Calculated properties

Formula	Space group	System	Theory	Remark	Result	experiment
A15 OsNb3	-	-	DFT-PBEsol	-	density of states N(E) averaged over approximately EF ± 0.2 eV 0.659 states/eV per atom; G_Hill 96.51 GPa; E_VRH 255.9 GPa; single-crystal elastic constant C11 448.2 GPa; single-crystal elastic constant C12 143.7 GPa; single-crystal elastic constant C44 70.52 GPa	-
Sn2ZrHf3	P-4m2, #115	-	WC	-	density of states N(E) averaged over approximately EF ± 0.2 eV 0.715 states/eV per atom	-
tetragonal perovskite TiBaO3	-	(110)-plane biaxial strain: -0.8%	SOGGA	-	lowest Γ-point phonon frequency excluding acoustic modes (imaginary reported as negative) -102.8 cm^-1; relative permittivity εr (electronic contribution, averaged over directions) 6.488; orientationally averaged refractive index in the long-wavelength limit 2.547	unstrained TiBaO3 (P4mm): electronic permittivity 5.76 (square of refractive index), refractive index 2.4 (average index)
TiS	P63/mmc, #194	(10-10)-plane biaxial strain: -0.8%	DFT (r2SCAN)	-	Fermi-surface average of vF 2.788 10⁵ m/s; E_strain 1.427 meV per atom; ⟨σ∥⟩ (tension positive) -2.028 GPa	-
SnAlCuTe4	I-4, #82	-	DFT-PBEsol	-	single-crystal elastic constant C44 22.27 GPa; Poisson's ratio (Voigt–Reuss–Hill average) 0.256; longitudinal wave velocity of the polycrystalline aggregate 3.130 km/s; speed of sound (shear waves, polycrystal) 1.792 km/s; Debye characteristic temperature from elastic data 190.2 K	-
WNi6Sn	P4/mmm	-	HISS	-	calculated band gap 0.0 eV	-
SnAuBa	P-6m2, #187	-	MS2	doubtful: it includes the strain energy of another functional's geometry	formation energy from the elements -0.7 eV atom⁻¹	-
Au3Pt2	R-3m, #166	(0001)-plane biaxial strain: -2%	DFT (r2SCAN)	-	lattice parameter along the a axis 2.784 Å; unit cell dimension c 36.30 Å; calculated density 20.06 g/cm^3; mean nearest-neighbour (NN) spacing 2.784 Å; shortest bond length from Au to its first coordination sphere 2.784 Å; distance from gold to the furthest atom in its first coordination sphere 2.962 Å	-
beta1-AlCu3	Fm-3m, #225	-1.5% axial strain in the [111] direction	MS-PBEl	-	density of states N(E) averaged over approximately EF ± 0.2 eV 0.261 states/eV per atom; Fermi-surface average of vF 11.93 10⁵ m/s; E_strain 3.258 meV per atom; axial stress under uniaxial loading (tensile positive) -4.606 GPa	-
PbO2	C2/m, #12	-	DFT (r2SCAN)	doubtful: the gap is so narrow that the bands may be crossed or inverted	calculated band gap 0.1 eV	PbO2 (β, P42/mnm): optical gap 1.7 eV
SnAlAgS4	I-4, #82	-	hybrid DFT (HSE06)	-	mean atomic volume 24 Å³/atom	-
CuAgCa2S4	C2/m, #12	-	PET-OMAD-S (machine-learned potential)	-	lowest Γ-point phonon frequency excluding acoustic modes (imaginary reported as negative) 32.62 cm^-1	-